Crystal  Space group  Method  net magnetic moment μ [Bohr magnetons per atom]
MgAl$_2$O$_4$ spinel  Fd$\bar{3}$m  HSE06  0.0